Calculated properties

GGA-PBEsol run on BaLi2HfSe3S (Cm) finished: formation energy = -1.48 eV/atom
r2SCAN+SOC run on Ga2AsBi (I-42d) (remark: doubtful: it includes the strain energy of another functional's geometry) finished: formation energy = -0.19 eV/atom
BEEF-vdW run on Sc3S4 (C2/m) (remark: doubtful: it includes the strain energy of another functional's geometry) finished: formation energy = -2.01 eV/atom
optB88-vdW run on NbCo2Cu (Fm-3m) finished: formation energy = -0.10 eV/atom
LDA run on baddeleyite (zirconia) (remark: doubtful: it includes the strain energy of another functional's geometry) finished: formation energy = -3.89 eV/atom [experimental value: formation enthalpy = -261.5 kcal/mol (monoclinic, 298 K)]
LDA run on CdGePBi (I212121) finished: formation energy = 0.11 eV/atom
HSE06 run on InGaPSb (Pm) finished: formation energy = -0.25 eV/atom
PET-OMat-S (machine-learned potential) run on aluminum thiophosphate (I-4) finished: formation energy = -0.58 eV/atom
r2SCAN+D3(BJ) run on CdMgZn2Te4 (I-4) finished: formation energy = -0.65 eV/atom
GGA-PBEsol run on HfVB2 (Amm2) finished: formation energy = -0.77 eV/atom
SCAN run on Be2Pb2BiSb3 (C2) (remark: doubtful: it includes the strain energy of another functional's geometry) finished: formation energy = 0.11 eV/atom
GGA-PBEsol run on MgCdZn2Te3S (Cm) finished: formation energy = -0.56 eV/atom
TM run on Mg2SeI2 (P-3m1) (remark: doubtful: it includes the strain energy of another functional's geometry) finished: formation energy = -1.29 eV/atom
SOGGA run on EuMn2As2 (P-3m1) (remark: not the ground state) finished: formation energy = -0.53 eV/atom
r2SCAN+rVV10+SOC run on AgCuZnPbSe4 (I-4) (remark: doubtful: it includes the strain energy of another functional's geometry) finished: formation energy = -0.34 eV/atom
LAK run on Mg2RhAl3 (R-3m) finished: formation energy = -0.45 eV/atom
LDA run on B2 MnRh finished: formation energy = 0.10 eV/atom
LDA run on Rh2CuSn (P4/mmm) finished: formation energy = -0.20 eV/atom
GGA-PBEsol run on Cs2OsO2Cl4 (C2/m) finished: formation energy = -1.37 eV/atom
SCAN+rVV10 run on KCdSbBrCl5 (P1) (remark: doubtful: it includes the strain energy of another functional's geometry) finished: formation energy = -1.38 eV/atom
GGA-PBEsol run on In6Al2N5As3 (Cm) finished: formation energy = -0.12 eV/atom
GGA-PBEsol run on MgCd3S2Te2 (P3m1) finished: formation energy = -0.60 eV/atom
MACE-MPA-0 (machine-learned potential) run on Pb3ZnSe3Te (R3m) finished: formation energy = -0.44 eV/atom
MACE-MPA-0 (machine-learned potential) run on MgPtPdSn (Pmmm) finished: formation energy = -0.64 eV/atom